Simulation summary

Task: estimate the r2SCAN+U result for Fe2O(PO4) (Pnma).
Answer: phosphorus electric field gradient (Vzz) -1.25 ×10²¹ V/m² and ηQ(P) 0.33